compound	symmetry	method	result
C2Cl5Pu4	Immm, No. 71	r²SCAN	mean Bader charge (Pu) 1.61 e; mean Bader charge (C) -1.30 e; mean Bader charge (Cl) -0.77 e
Li2PuScTe4	P2/m, No. 10	r2SCAN+rVV10	mean Bader charge (Li) 0.90 e; mean Bader charge (Sc) 1.71 e; mean Bader charge (Pu) 1.57 e; mean Bader charge (Te) -1.27 e
Al2Np	Fd-3m, No. 227	r²SCAN	mean Bader charge (Np) 0.82 e; mean Bader charge (Al) -0.41 e
NbSe4V	P-6m2, No. 187	r2SCAN+rVV10	mean Bader charge (Nb) 1.51 e; mean Bader charge (V) 1.38 e; mean Bader charge (Se) -0.72 e
BGaLi2O4	I-4, No. 82	r²SCAN	mean Bader charge (Li) 0.89 e; mean Bader charge (Ga) 1.90 e; mean Bader charge (B) 2.42 e; mean Bader charge (O) -1.53 e
MnCo6As4	P-6m2	r²SCAN	mean Bader charge (Mn) 1.01 e; mean Bader charge (Co) 0.13 e; mean Bader charge (As) -0.45 e
Ba2AgO2Cl	R-3m	r2SCAN+rVV10	mean Bader charge (Ag) 0.34 e; mean Bader charge (Ba) 1.54 e; mean Bader charge (O) -1.29 e; mean Bader charge (Cl) -0.83 e
CuPd6Ti2	Fmmm, No. 69	r²SCAN	mean Bader charge (Ti) 1.56 e; mean Bader charge (Pd) -0.52 e; mean Bader charge (Cu) -0.03 e
MgRh4Ge6	I-42m	r²SCAN	mean Bader charge (Mg) 1.62 e; mean Bader charge (Rh) -0.79 e; mean Bader charge (Ge) 0.26 e
La5SSb4	I4/m, No. 87	r2SCAN+rVV10	mean Bader charge (La) 1.60 e; mean Bader charge (Sb) -1.63 e; mean Bader charge (S) -1.46 e
Ag4AuSb	Pm, No. 6	r²SCAN	mean Bader charge (Ag) 0.08 e; mean Bader charge (Au) -0.33 e; mean Bader charge (Sb) -0.01 e
La2NiPd	P21/m, No. 11	r²SCAN	mean Bader charge (La) 1.26 e; mean Bader charge (Ni) -1.14 e; mean Bader charge (Pd) -1.39 e
FeNiSi2Y	I-4m2, No. 119	r²SCAN	mean Bader charge (Y) 1.73 e; mean Bader charge (Fe) -0.29 e; mean Bader charge (Ni) -0.64 e; mean Bader charge (Si) -0.40 e
Na5P3Sn	P21/c, No. 14	r²SCAN	mean Bader charge (Na) 0.81 e; mean Bader charge (Sn) 0.84 e; mean Bader charge (P) -1.64 e
NaVO2(IO3)2·H2O	P21, No. 4	r2SCAN+rVV10	mean Bader charge (Na) 0.90 e; mean Bader charge (V) 2.25 e; mean Bader charge (H) 0.63 e; mean Bader charge (I) 2.74 e; mean Bader charge (O) -1.10 e
CS5Zr4	C2/m, No. 12	r²SCAN	mean Bader charge (Zr) 2.01 e; mean Bader charge (C) -2.19 e; mean Bader charge (S) -1.17 e